Relaxed structures from a DFT study of O on Sb's site at the Al core of the 90° Shockley partial in AlSb (F-43m)

They can include metastable forms and reference structures, such as a clean host or a free molecule. Learned potentials proposed many of the starting structures, and made any amorphous part.

The defect in the dipole's cell (Al288OSb287, net moment 1 μB), relaxed in r2SCAN:
576
Lattice="21.3824 -21.4636 0.0156 23.9224 21.4636 -0.0279 0 0 17.4789" pbc="T T T"
Sb 22.27 -18.34 0.025
Al 24.771 -17.437 0.036
Sb 24.643 -14.761 0.03
Sb 17.07 -14.741 0.015
Al 19.6 -13.848 0.022
Al 27.128 -13.819 0.024
Sb 11.953 -11.173 0.023
Sb 19.562 -11.167 0.015
Sb 27.098 -11.158 0.017
Al 22.089 -10.279 0.017
Sb 22.124 -7.602 0.011
Sb 29.627 -7.629 0.007
Al 32.133 -6.752 0.02
Al 24.647 -6.703 0.011
Al 9.388 -6.63 0.017
Sb 32.178 -4.084 0.014
Sb 24.77 -4.028 0.007
Sb 9.315 -3.936 0.026
Al 4.173 -3.124 0.018
Al 27.294 -3.116 -0.001
Al 1.234 0.448 0.037
Sb 23.015 3.121 -0.007
Sb 30.661 3.094 -0.011
Sb 38.588 3.089 0.009
Al 25.56 4.032 -0.002
Al 41.111 4.042 -0.005
Sb 10.818 6.543 0.042
Sb 33.319 6.633 0.025
Sb 25.687 6.711 -0.002
Sb 18.204 6.758 -0.006
Al 20.71 7.627 -0.005
Al 28.226 7.604 0.005
Al 35.861 7.574 -0.001
Sb 20.727 10.287 -0.003
Sb 28.271 10.289 0
Al 15.725 11.11 0.016
Al 23.232 11.188 -0.007
Al 30.806 11.189 0.012
Sb 23.188 13.861 -0.013
Sb 30.788 13.881 -0.003
Al 18.183 14.667 -0.017
Al 25.699 14.758 -0.011
Sb 25.582 17.434 -0.02
Al 20.547 18.309 -0.019
Sb 3.785 -0.458 0.111
Al 8.681 0.424 0.112
Sb 8.58 3.121 0.134
Al 11.192 3.829 0.146
Al 33.277 3.917 0.069
Sb 15.695 13.766 0.059
Al 34.696 -3.286 0.178
Al 15.145 0.744 0.277
Sb 35.203 -0.67 0.66
Al 12.764 1.177 1.236
O 12.438 3.087 1.316
Al 14.036 3.912 1.845
Sb 37.854 -0.66 1.918
Sb 13.327 -3.852 2.035
Al 13.256 -6.57 2.126
Al 15.972 -3.061 2.147
Sb 31.287 -0.493 2.122
Al 7.105 4.092 2.14
Sb 14.331 6.598 2.147
Al 9.482 7.601 2.097
Sb 18.497 -18.32 2.196
Al 21.012 -17.419 2.207
Sb 20.877 -14.746 2.204
Sb 28.37 -14.722 2.197
Al 15.75 -13.884 2.199
Al 23.389 -13.853 2.207
Sb 15.745 -11.178 2.191
Sb 23.346 -11.18 2.199
Sb 30.843 -11.208 2.169
Al 33.354 -10.361 2.174
Al 18.288 -10.278 2.201
Al 25.854 -10.277 2.202
Al 10.693 -10.223 2.21
Sb 33.337 -7.718 2.184
Sb 18.329 -7.588 2.201
Sb 25.883 -7.607 2.194
Sb 10.708 -7.502 2.2
Al 20.874 -6.706 2.197
Al 28.397 -6.725 2.186
Sb 5.489 -3.998 2.208
Sb 21.003 -4.026 2.197
Sb 28.49 -4.05 2.181
Al 38.252 -3.297 2.172
Al 31.001 -3.172 2.194
Al 23.546 -3.12 2.189
Al 8.011 -3.046 2.249
Sb 23.855 -0.45 2.189
Sb 16.504 -0.437 2.24
Al 19.011 0.435 2.199
Al 26.402 0.467 2.15
Al 42.808 0.476 2.16
Sb 4.649 3.114 2.198
Sb 19.273 3.109 2.17
Sb 26.817 3.128 2.181
Al 37.175 3.891 2.187
Al 21.791 4.02 2.185
Al 29.402 4.003 2.186
Sb 37.129 6.615 2.177
Sb 21.921 6.694 2.178
Sb 29.498 6.694 2.189
Al 16.871 7.499 2.172
Al 24.438 7.608 2.183
Al 32.058 7.561 2.219
Sb 16.929 10.177 2.193
Sb 24.481 10.287 2.18
Sb 32.092 10.275 2.196
Al 19.433 11.111 2.18
Al 27.004 11.191 2.183
Sb 19.413 13.789 2.179
Sb 26.979 13.873 2.177
Al 21.907 14.717 2.174
Al 29.504 14.784 2.183
Sb 21.797 17.395 2.163
Al 24.284 18.317 2.165
Sb 23.938 20.992 2.183
Al 35.832 -6.862 2.281
Al 5.101 0.451 2.271
Sb 34.525 3.025 2.303
Sb 35.791 -4.212 2.39
Sb 7.697 -0.377 2.447
Al 33.752 0.442 2.595
Sb 12.66 -0.161 3.777
Sb 15.331 3.117 4.134
Al 12.119 -2.836 4.197
Al 38.912 0.45 4.205
Sb 14.504 -7.505 4.337
Sb 27.576 -0.458 4.346
Sb 41.5 -0.463 4.274
Al 30.09 0.45 4.276
Al 17.907 3.993 4.27
Al 41.109 4.031 4.344
Sb 18.132 6.655 4.349
Al 13.251 7.624 4.349
Al 20.546 18.331 4.336
Sb 22.273 -18.335 4.39
Al 24.774 -17.43 4.396
Sb 17.068 -14.753 4.378
Sb 24.634 -14.762 4.395
Al 19.599 -13.859 4.386
Al 27.127 -13.86 4.397
Sb 11.958 -11.178 4.386
Sb 19.567 -11.179 4.38
Sb 27.08 -11.199 4.386
Al 22.093 -10.287 4.383
Al 29.586 -10.34 4.36
Al 14.484 -10.221 4.367
Sb 29.579 -7.686 4.369
Sb 22.132 -7.611 4.376
Al 32.096 -6.894 4.37
Al 17.071 -6.652 4.381
Al 24.652 -6.706 4.376
Al 9.455 -6.527 4.39
Sb 32.083 -4.261 4.357
Sb 39.482 -4.107 4.382
Sb 17.165 -3.962 4.385
Sb 24.776 -4.032 4.369
Sb 9.479 -3.784 4.394
Al 4.144 -3.138 4.384
Al 19.757 -3.111 4.379
Al 27.3 -3.131 4.365
Sb 3.776 -0.466 4.394
Sb 20.112 -0.447 4.445
Al 15.191 0.444 4.375
Al 1.252 0.458 4.368
Al 22.668 0.452 4.403
Sb 23.024 3.119 4.365
Sb 30.657 3.09 4.394
Sb 38.567 3.111 4.35
Sb 8.187 3.208 4.392
Al 25.567 4.033 4.365
Sb 33.32 6.64 4.431
Sb 25.697 6.715 4.365
Sb 10.703 6.908 4.35
Al 20.65 7.564 4.351
Al 28.237 7.618 4.368
Al 35.869 7.568 4.371
Sb 20.697 10.236 4.357
Sb 13.214 10.271 4.358
Sb 28.291 10.31 4.365
Al 15.731 11.096 4.382
Al 23.204 11.158 4.361
Al 30.829 11.228 4.371
Sb 15.714 13.743 4.421
Sb 23.173 13.835 4.358
Sb 30.841 13.938 4.362
Al 18.184 14.687 4.369
Al 25.682 14.74 4.358
Sb 25.561 17.415 4.351
Al 33.286 3.929 4.491
Al 34.508 -3.313 4.569
Al 8.793 0.618 4.755
Al 10.432 4.393 4.87
Sb 33.998 -0.69 5.084
Al 11.149 0.653 5.806
Sb 31.363 -0.67 6.327
Sb 37.922 -0.509 6.446
Al 14.399 4.063 6.443
Sb 15.771 -11.145 6.546
Sb 18.349 -7.586 6.55
Al 13.242 -6.542 6.516
Sb 21.026 -4.03 6.549
Sb 13.278 -3.808 6.474
Al 30.964 -3.301 6.538
Al 38.223 -3.192 6.545
Al 42.774 0.46 6.47
Sb 19.172 3.111 6.474
Al 21.726 4.005 6.512
Sb 14.432 6.717 6.535
Sb 21.896 6.682 6.536
Al 16.946 7.572 6.546
Al 24.422 7.591 6.543
Sb 24.469 10.271 6.544
Al 19.467 11.131 6.545
Al 26.993 11.17 6.548
Sb 19.44 13.796 6.54
Sb 26.962 13.851 6.542
Al 21.921 14.743 6.539
Al 29.486 14.752 6.542
Sb 21.805 17.422 6.525
Al 24.294 18.337 6.535
Sb 23.955 21.015 6.523
Sb 18.472 -18.331 6.561
Al 20.994 -17.432 6.575
Sb 20.865 -14.756 6.577
Sb 28.352 -14.72 6.606
Al 23.38 -13.865 6.584
Al 15.799 -13.837 6.565
Sb 23.337 -11.191 6.574
Sb 30.825 -11.142 6.575
Al 18.311 -10.267 6.563
Al 25.845 -10.29 6.571
Al 33.351 -10.336 6.568
Al 10.696 -10.228 6.569
Sb 33.337 -7.687 6.577
Sb 25.866 -7.624 6.566
Sb 10.707 -7.509 6.567
Al 35.845 -6.858 6.615
Al 28.382 -6.764 6.56
Al 20.893 -6.705 6.561
Sb 28.448 -4.099 6.559
Sb 5.46 -4.035 6.561
Al 7.971 -3.073 6.568
Al 23.572 -3.124 6.559
Al 15.907 -3.024 6.581
Sb 23.923 -0.459 6.563
Al 4.868 0.442 6.631
Al 18.783 0.451 6.6
Al 26.452 0.47 6.557
Sb 4.585 3.121 6.59
Sb 11.921 3.132 6.557
Sb 26.813 3.136 6.553
Al 29.38 4.026 6.555
Al 37.282 4.014 6.573
Al 7.044 4.083 6.644
Sb 29.491 6.711 6.558
Sb 37.194 6.703 6.553
Al 32.042 7.598 6.587
Al 9.445 7.68 6.592
Sb 16.967 10.229 6.565
Sb 32.085 10.299 6.562
Sb 35.811 -4.208 6.677
Sb 7.347 -0.459 6.709
Sb 16.165 -0.352 6.729
Sb 34.743 3.083 6.675
Al 35.477 0.488 6.946
Sb 11.145 -0.433 8.311
Al 11.794 -3.033 8.615
Al 39.142 0.437 8.606
Al 14.492 -10.239 8.726
Sb 14.526 -7.537 8.683
Al 17.089 -6.682 8.732
Sb 39.484 -4.129 8.703
Sb 17.216 -4.006 8.713
Al 19.786 -3.122 8.729
Sb 20.147 -0.459 8.709
Sb 27.767 -0.462 8.676
Sb 41.656 -0.466 8.692
Al 30.366 0.444 8.656
Al 22.683 0.455 8.721
Sb 22.993 3.123 8.7
Sb 30.697 3.109 8.712
Sb 38.597 3.088 8.748
Sb 15.617 3.258 8.665
Al 25.545 4.029 8.726
Al 41.122 4.041 8.738
Al 10.727 4.115 8.744
Al 18.112 4.076 8.706
Sb 18.2 6.73 8.732
Sb 25.679 6.706 8.732
Sb 10.715 6.765 8.729
Al 13.221 7.615 8.725
Al 20.701 7.614 8.729
Al 28.22 7.593 8.745
Al 35.872 7.584 8.738
Sb 13.215 10.261 8.728
Sb 20.725 10.28 8.735
Sb 28.261 10.277 8.738
Al 23.229 11.185 8.73
Sb 23.187 13.861 8.727
Sb 30.768 13.861 8.737
Al 18.188 14.673 8.717
Al 25.697 14.759 8.729
Sb 25.579 17.436 8.722
Al 20.552 18.316 8.713
Sb 22.249 -18.338 8.772
Al 24.743 -17.43 8.796
Sb 24.633 -14.756 8.776
Sb 17.076 -14.74 8.757
Al 19.607 -13.849 8.767
Al 27.116 -13.815 8.783
Sb 11.958 -11.166 8.758
Sb 19.568 -11.167 8.757
Sb 27.092 -11.154 8.763
Al 22.098 -10.28 8.763
Al 29.597 -10.264 8.767
Sb 22.133 -7.601 8.754
Sb 29.624 -7.604 8.758
Al 32.142 -6.754 8.761
Al 9.368 -6.668 8.758
Al 24.66 -6.703 8.758
Sb 32.195 -4.08 8.763
Sb 9.276 -3.988 8.763
Sb 24.791 -4.024 8.75
Al 4.17 -3.123 8.762
Al 27.325 -3.127 8.753
Al 8.658 0.423 8.835
Al 1.224 0.452 8.782
Sb 8.297 3.113 8.779
Al 33.306 3.95 8.808
Sb 33.327 6.656 8.762
Al 15.728 11.108 8.75
Al 30.795 11.173 8.752
Sb 15.703 13.759 8.783
Al 34.721 -3.292 8.913
Sb 3.773 -0.456 8.864
Al 15.08 0.672 9.037
Sb 35.255 -0.677 9.371
Al 12.733 0.657 10.153
Sb 13.32 -3.895 10.746
Sb 37.871 -0.667 10.669
Al 14.391 4.157 10.837
Sb 18.505 -18.316 10.948
Sb 28.371 -14.724 10.945
Al 15.754 -13.873 10.938
Sb 15.746 -11.164 10.925
Sb 23.355 -11.18 10.948
Sb 30.833 -11.176 10.937
Al 18.291 -10.271 10.939
Al 33.347 -10.344 10.927
Al 10.691 -10.233 10.95
Sb 33.333 -7.7 10.937
Sb 18.329 -7.581 10.936
Sb 25.894 -7.606 10.943
Sb 10.705 -7.518 10.938
Al 20.876 -6.697 10.935
Al 13.259 -6.598 10.851
Sb 21.01 -4.015 10.93
Sb 28.518 -4.044 10.942
Al 38.267 -3.305 10.908
Al 15.965 -3.072 10.883
Al 23.56 -3.111 10.928
Sb 31.369 -0.485 10.915
Sb 23.916 -0.444 10.906
Al 19.039 0.44 10.937
Al 26.494 0.453 10.877
Al 42.796 0.477 10.901
Sb 19.299 3.113 10.886
Sb 26.826 3.124 10.901
Sb 11.954 3.158 10.863
Al 37.184 3.902 10.926
Al 21.807 4.025 10.905
Al 29.415 3.986 10.928
Al 7.066 4.083 10.941
Sb 37.138 6.624 10.916
Sb 21.927 6.7 10.913
Sb 29.501 6.68 10.922
Sb 14.46 6.794 10.917
Al 9.474 7.641 10.915
Al 16.973 7.61 10.918
Al 24.442 7.611 10.92
Sb 16.979 10.262 10.937
Sb 24.483 10.29 10.918
Sb 32.089 10.269 10.935
Al 19.475 11.162 10.92
Al 27.005 11.192 10.922
Sb 19.432 13.829 10.919
Sb 26.978 13.875 10.917
Al 21.923 14.743 10.913
Al 29.503 14.784 10.925
Sb 21.803 17.416 10.903
Al 24.29 18.331 10.908
Sb 23.934 21.004 10.931
Al 21.025 -17.418 10.971
Sb 20.883 -14.745 10.953
Al 23.397 -13.856 10.966
Al 25.865 -10.278 10.959
Al 35.842 -6.887 11.006
Al 28.41 -6.722 10.954
Sb 5.492 -3.995 10.953
Al 31.036 -3.161 10.958
Al 8.018 -3.046 10.99
Sb 16.545 -0.452 10.961
Al 5.106 0.457 11.017
Sb 4.614 3.114 10.96
Sb 34.542 3.05 11.033
Al 32.059 7.558 10.963
Sb 35.823 -4.252 11.1
Sb 7.707 -0.372 11.183
Al 33.862 0.452 11.311
Sb 12.778 -0.422 12.67
Al 12.162 -3.013 12.994
Sb 41.495 -0.458 13.02
Al 38.902 0.447 12.968
Sb 15.589 3.101 12.969
Sb 17.066 -14.749 13.12
Al 19.598 -13.856 13.13
Sb 11.958 -11.181 13.128
Sb 19.566 -11.175 13.12
Sb 27.097 -11.206 13.142
Al 22.093 -10.282 13.126
Al 14.482 -10.22 13.107
Sb 29.597 -7.692 13.138
Sb 22.133 -7.605 13.114
Sb 14.5 -7.505 13.081
Al 32.099 -6.843 13.124
Al 17.068 -6.654 13.12
Al 24.655 -6.698 13.12
Al 9.45 -6.544 13.129
Sb 32.118 -4.207 13.135
Sb 39.482 -4.1 13.13
Sb 17.165 -3.965 13.121
Sb 24.788 -4.023 13.108
Sb 9.482 -3.811 13.137
Al 4.152 -3.128 13.131
Al 19.757 -3.107 13.112
Al 27.315 -3.118 13.121
Sb 3.79 -0.455 13.146
Sb 27.639 -0.452 13.097
Al 15.277 0.419 13.12
Al 30.186 0.411 13.135
Al 1.262 0.464 13.115
Al 22.701 0.453 13.121
Sb 23.04 3.122 13.09
Sb 30.661 3.078 13.138
Sb 38.56 3.111 13.096
Sb 8.267 3.254 13.15
Al 18.08 4.009 13.067
Al 25.582 4.027 13.095
Al 41.102 4.031 13.089
Al 10.751 4.125 13.065
Sb 18.18 6.681 13.096
Sb 25.701 6.712 13.1
Sb 10.741 6.771 13.075
Al 20.684 7.585 13.097
Al 28.24 7.611 13.103
Al 35.868 7.565 13.111
Al 13.231 7.653 13.099
Sb 13.215 10.296 13.107
Sb 20.717 10.256 13.099
Sb 28.29 10.303 13.102
Al 15.735 11.114 13.129
Al 23.22 11.172 13.103
Al 30.827 11.22 13.112
Sb 23.181 13.848 13.098
Sb 30.838 13.929 13.102
Al 18.185 14.696 13.112
Al 25.689 14.75 13.1
Sb 25.568 17.425 13.093
Al 20.545 18.337 13.08
Sb 22.306 -18.327 13.158
Al 24.821 -17.434 13.194
Sb 24.655 -14.765 13.152
Al 27.155 -13.872 13.159
Al 29.61 -10.355 13.155
Sb 20.142 -0.445 13.176
Al 33.282 3.919 13.231
Sb 33.322 6.632 13.172
Sb 15.714 13.757 13.169
Al 34.582 -3.307 13.265
Al 8.837 0.661 13.458
Sb 34.241 -0.708 13.659
Al 11.201 0.638 14.52
Al 14.457 4.044 15.148
Sb 31.488 -0.568 15.226
Sb 37.949 -0.507 15.227
Al 42.775 0.46 15.213
Sb 11.985 3.132 15.184
Sb 18.47 -18.331 15.304
Al 20.994 -17.433 15.321
Sb 20.868 -14.756 15.318
Al 23.384 -13.863 15.325
Al 15.789 -13.839 15.305
Sb 30.867 -11.267 15.336
Sb 23.339 -11.187 15.314
Sb 15.763 -11.146 15.289
Al 18.304 -10.267 15.302
Al 25.849 -10.284 15.31
Al 33.345 -10.329 15.31
Al 10.693 -10.233 15.312
Sb 33.333 -7.681 15.321
Sb 18.344 -7.586 15.29
Sb 25.875 -7.614 15.306
Sb 10.707 -7.516 15.311
Al 20.886 -6.703 15.297
Al 28.389 -6.736 15.307
Al 13.251 -6.578 15.289
Sb 28.481 -4.071 15.308
Sb 5.478 -4.025 15.302
Sb 21.02 -4.029 15.283
Sb 13.302 -3.863 15.285
Al 30.978 -3.167 15.292
Al 38.224 -3.19 15.298
Al 7.992 -3.056 15.309
Al 23.565 -3.12 15.292
Al 15.92 -3.035 15.327
Sb 23.917 -0.456 15.296
Al 18.825 0.449 15.345
Al 26.445 0.469 15.284
Sb 19.275 3.105 15.265
Sb 26.813 3.135 15.293
Al 21.799 4.01 15.273
Al 29.383 4.025 15.297
Al 37.26 4.003 15.315
Sb 14.448 6.71 15.256
Sb 21.917 6.69 15.286
Sb 29.489 6.711 15.297
Sb 37.186 6.694 15.295
Al 9.547 7.513 15.338
Al 16.952 7.582 15.277
Al 24.438 7.597 15.285
Al 32.042 7.59 15.329
Sb 16.972 10.24 15.308
Sb 24.479 10.277 15.287
Sb 32.085 10.293 15.304
Al 19.472 11.138 15.283
Al 27.002 11.177 15.287
Sb 19.44 13.801 15.283
Sb 26.971 13.858 15.282
Al 21.922 14.746 15.28
Al 29.495 14.762 15.283
Sb 21.804 17.425 15.268
Al 24.293 18.338 15.275
Sb 23.956 21.015 15.263
Sb 28.404 -14.741 15.363
Al 35.841 -6.848 15.366
Sb 35.81 -4.2 15.426
Sb 7.404 -0.434 15.431
Al 4.914 0.45 15.375
Sb 4.724 3.133 15.372
Sb 34.726 3.057 15.416
Al 7.23 4.071 15.436
Sb 16.212 -0.363 15.483
Al 35.481 0.462 15.662
Sb 11.21 -0.309 17.094
Al 11.838 -2.945 17.397
Sb 41.668 -0.472 17.441
Al 30.219 0.432 17.356
Al 39.167 0.447 17.363
Sb 15.696 3.307 17.366
Al 13.229 7.612 17.443
Al 29.613 -10.295 17.476
Al 14.489 -10.25 17.479
Sb 14.53 -7.549 17.452
Al 17.09 -6.688 17.478
Sb 39.478 -4.135 17.455
Sb 17.221 -4.011 17.462
Al 19.789 -3.13 17.473
Sb 20.149 -0.468 17.465
Sb 27.651 -0.452 17.461
Al 22.679 0.455 17.461
Al 18.18 4.12 17.455
Sb 13.219 10.253 17.457
